DFT results

formula	symmetry	system	functional	result
In2CS	R3m	+2% biaxial strain in the (0001) plane, other dimensions held	LDA	total energy per atom referenced to zero strain 10.29 meV per atom; half-trace of the in-plane stress tensor (compression negative) 3.905 GPa
ordered PbS0.5Se0.5	-	two-dimensional (2D) nanosheet, +2% uniaxial strain in its plane, at right angles to a shortest lattice vector, other dimensions held	PBE	total energy per atom referenced to zero strain 1.721 meV per atom; uniaxial stress (tension positive) 0.545 N/m